DFT results

We ran RPBE//rev-vdW-DF2 on N loss from Ta(CH3)NCl2* to give Ta(CH3)Cl2* and N* on N-terminated ε-TaN(10-11) (remark: the saddle has no imaginary mode on a rigid slab) and found that its activation barrier from the adsorbed reactant is 1.22 eV.

We ran optB88-vdW//rev-vdW-DF2 on *AlH(CH3)2 decomposition to *AlH(CH3) + *CH3 over the Al-terminated (110) facet of Al3Ta already covered by 5.7 I adatoms per nm² (1.4 nm² cell) (remark: the same calculation in rev-vdW-DF2 missed its lab check on clean surfaces' barriers; the layer rearranges into a higher form than its reference, and a lower one may exist; only an estimate, as no saddle converged; it binds differently on the clean surface; further bonds break past the saddle) and found that its energy of the transition state less that on the clean surface, both relative to the gas is 0.05 eV.

We ran ωB97X-D3(BJ) on the gas-phase protolysis Ru(Me-amd)2(CO)2 + HN(CH3)2 → Ru(N(CH3)2)(Me-amd)(CO)2 + HMe-amd (HMe-amd: N,N'-dimethylacetamidine, Me-amd: N,N'-dimethylacetamidinate) and found that its H-N distance (new bond in the second product) is 1.00 Å and its H-N Mayer bond order (new bond in the second product) is 0.97.

We ran HSE06 on Ca on Ga's site next to Li on Ga's site in β-Ga2O3 [C2/m] (in its lowest form at each charge) (remark: the supercell may bias an open shell's anisotropy; not checked against measurements) and found that its slope of the formation energy with tensile biaxial strain in the (001) plane (charge -2, Fermi level at the valence band top) is -265 meV/% and its slope of the formation energy with tensile strain under uniaxial stress along [100] (charge -2, Fermi level at the valence band top) is -62 meV/%.

When vacancy-type Frank partial, C core, with interstitial C at the core, in SiC [No. 186] (4H polytype, Burgers vector 1/4[0001], line along ⟨11-20⟩, fault plane (0001), lowest core structure found, one defect per 12.3 Å of line) is calculated with r2SCAN (remark: this method missed its lab check in Si; the core shifts or is rebuilt, so it depends on the defects' spacing; may include the metastable core's own relaxation), the binding energy to the dislocation (positive if they attract, charge 0) is 5.14 eV, the binding energy to the dislocation (positive if they attract, charge +2) is 4.79 eV and the binding energy to the dislocation (positive if they attract, charge +1) is 4.92 eV.

When SiH3(NMe2) adsorbed on hydroxylated monoclinic ZrO2(001), with 7.5 bridging OH per nm² (coverage 0.93 per nm², intact) is calculated with ωB97M-V//r2SCAN+rVV10 (remark: not checked against measurements; at best metastable, as a reacted form is lower in r2SCAN+rVV10), the adsorption energy (negative if bound) is -0.87 eV.

We ran r2SCAN+rVV10 on r2SCAN geometries on an extra Ag atom in fluorosilicate glass (SiOF) with 7% F (charge 0, mean over cells' lowest sites) (remark: not checked against measurements; the glass is a bond-switching model) and found that its solution energy (against bulk Ag) is 2.63 eV and its solution energy (against a free Ag atom) is -0.54 eV.

We ran LAK on r2SCAN+rVV10 geometries on 2H-WSe2 (P63/mmc) with a substitutional Br_Se density of 6.7×10²⁰ cm⁻³ (2.08% of the Se sublattice) (bulk layered crystal, periodic array of neutral dopants, at the undoped r2SCAN+rVV10 lattice, no spin-orbit coupling) (remark: not checked against measurements; one dopant per cell can't show mixed charge states) and found that its number of free electrons per dopant is 1.